Simulation summary

When tellurium-doped InAs (F-43m) with a dopant concentration of 2.8×10²⁰ atoms/cm³ (1.56% of the arsenic replaced) (ordered neutral dopants, undoped-host lattice (r2SCAN+rVV10), site sym. -43m) is calculated with r²SCAN (remark: not checked against measurements), the mean nearest-neighbor distance of Te is 2.876 Å, the displacement of Te from the lattice site is 0.00 Å and the mean nearest-neighbor distance of the replaced atom in the undoped host is 2.634 Å.

We ran r²SCAN on tellurium-doped InP (F-43m) with a dopant concentration of 7.3×10²⁰ atoms/cm³ (3.7% of the phosphorus replaced) (ordered neutral dopants, undoped-host lattice (r2SCAN+rVV10), site sym. -43m) (remark: not checked against measurements) and found that its mean nearest-neighbor distance of Te is 2.830 Å, its displacement of Te from the lattice site is 0.00 Å and its mean nearest-neighbor distance of the replaced atom in the undoped host is 2.549 Å.